We ran DFT (r2SCAN) on ordered IrGe0.5Si0.5 (Pmn21) and found that its imaginary dielectric function ε2 (interband only) at 0.5 eV is 17, its imaginary dielectric function ε2 (interband only) at 0.75 eV is 11, its imaginary dielectric function ε2 (interband only) at 1 eV is 9.8, its imaginary dielectric function ε2 (interband only) at 1.25 eV is 8.8, its imaginary dielectric function ε2 (interband only) at 1.5 eV is 9.2 and its imaginary dielectric function ε2 (interband only) at 2 eV is 9.2.
When Co2Pd4As3 (Amm2) is calculated with DFT (r2SCAN), the imaginary dielectric function ε2 (interband only) at 0.5 eV is 35, the imaginary dielectric function ε2 (interband only) at 0.75 eV is 39, the imaginary dielectric function ε2 (interband only) at 1 eV is 37, the imaginary dielectric function ε2 (interband only) at 1.25 eV is 33, the imaginary dielectric function ε2 (interband only) at 1.5 eV is 27 and the imaginary dielectric function ε2 (interband only) at 2 eV is 21.